Computed values

Q: What does r²SCAN give for Mg4 Se1 Te3 [P-4m2]?
A: The volume is 31.7 Å³ per atom.

Task: estimate the GGA-PBEsol result for Ba1 Ca1 Hf2 O6 [Pm] (uniaxial [010] strain of +0.75%) (remark: doubtful).
Answer: hole mass (harmonic mean over directions) 1.710 m_e